film of Sr2Si (001) [Pnma] on KH (100) [Fm-3m] by r2SCAN+rVV10 -> ideal work of separation 0.374 J/m^2, shortest interatomic distance across the interface 2.61 Å, interfacial dipole 1.90 eV
Fm-3m Al(100) on F-43m AlAs(100), fit 2 by r2SCAN+rVV10 (remark: this method failed a lab check: work of separation) -> ideal work of separation 1.29 J/m^2